Simulation summary

With r2SCAN+rVV10, we obtain for aluminum magnesium boron titanium oxide glass (Mg/(Al+Mg+B+Ti) = 0.17, B/(Al+Mg+B+Ti) = 0.14, Ti/(Al+Mg+B+Ti) = 0.08) (remark: a learned potential made the glass) a mean Born effective charge of aluminum of 2.79 e, a mean Born effective charge of boron of 2.25 e, a mean Born effective charge of magnesium of 2.05 e, a mean Born effective charge of oxygen of -1.86 e and a mean Born effective charge of titanium of 4.01 e.
With r2SCAN+rVV10, we obtain for silicon barium oxide glass (Ba/(Si+Ba) = 0.36) (remark: a learned potential made the glass; this method failed its lab check; its conductivities tend to be low) an AF thermal conductivity at 100 K of 0.313 W/(m K), an AF thermal conductivity at 150 K of 0.398 W/(m K), an AF thermal conductivity at 200 K of 0.457 W/(m K), an AF thermal conductivity at 250 K of 0.501 W/(m K), an AF thermal conductivity at 400 K of 0.580 W/(m K) and an AF thermal conductivity at 500 K of 0.609 W/(m K).
Calculations on Se-As-Sb-Te glass (21 at.% As, 16 at.% Sb and 13 at.% Te, balance Se) with r2SCAN+rVV10 (remark: a learned potential made the glass; this method failed its lab check; its conductivities tend to be low) yield an AF thermal conductivity at 600 K of 0.149 W/(m K).
With r²SCAN, we obtain for Vac_Al in Zr2Al2O7 glass (avg. over sites) (remark: the same calculation in HSE06 failed its lab check; a learned potential made the glass) an ε(-1/-2) − E_v of 1.06 eV, an ε(-2/-3) − E_v of 1.10 eV and an ε(-1/-3) − E_v of 1.08 eV.
Calculations on amorphous Ge22Te43S35 with r2SCAN with HSE06's shift (remark: a learned potential made the glass) yield a refractive index at 1550 nm of 3.124.
Calculations on amorphous Al51Y30Si19 oxide with r²SCAN (remark: a learned potential made the glass) yield a form. energy of -3.300 eV atom⁻¹.
Calculations on Te-Ge-P glass (15 at.% Ge and 6 at.% P, balance Te) with r2SCAN+rVV10 (remark: a learned potential made the glass) yield a gravimetric density of 5.397 g/cm^3, a modulus of elasticity of 18.055 GPa, an average coordination number of 2.467, a mean bond length ⟨d⟩ of 2.691 Å and an energy of formation from the elements of 0.098 eV atom⁻¹.
With r2SCAN+rVV10, we obtain for Te-Sb-Ge glass (34 at.% Sb and 28 at.% Ge, balance Te) (remark: a learned potential made the glass) a gravimetric density of 5.756 g/cm^3, a modulus of elasticity of 27.706 GPa, an average coordination number of 2.983, a mean bond length ⟨d⟩ of 2.765 Å and an energy of formation from the elements of 0.074 eV atom⁻¹.
With r2SCAN+rVV10, we obtain for IGZO glass (Ga:In:Zn = 68:25:7) (remark: a learned potential made the glass) an electronic contribution to the dielectric constant of 3.79 and a static dielectric constant (electronic + ionic) of 12.8.
With r2SCAN+rVV10, we obtain for tin zinc silicon indium oxide glass (Zn/(Sn+Zn+Si+In) = 0.22, Si/(Sn+Zn+Si+In) = 0.15, In/(Sn+Zn+Si+In) = 0.1) (remark: a learned potential made the glass; this method failed its lab check; its conductivities tend to be low) a κ at 300 K in the Allen-Feldman model of 0.739 W/(m K) and a thermal diffusivity at 300 K of 0.304 mm²/s.
Calculations on SiN1.083 glass (mass density 2.686 g cm⁻³) with r2SCAN+rVV10 (remark: a learned potential made the glass) yield a mean Born effective charge of nitrogen of -2.62 e and a mean Born effective charge of silicon of 2.84 e.
With r2SCAN+rVV10, we obtain for tantalum aluminum oxide glass (Ta0.82Al0.18O2.32) (remark: a learned potential made the glass; this method failed its lab check; its conductivities tend to be low) an AF thermal conductivity at 100 K of 0.351 W/(m K), an AF thermal conductivity at 150 K of 0.474 W/(m K), an AF thermal conductivity at 200 K of 0.564 W/(m K), an AF thermal conductivity at 250 K of 0.631 W/(m K), an AF thermal conductivity at 400 K of 0.750 W/(m K) and an AF thermal conductivity at 500 K of 0.791 W/(m K).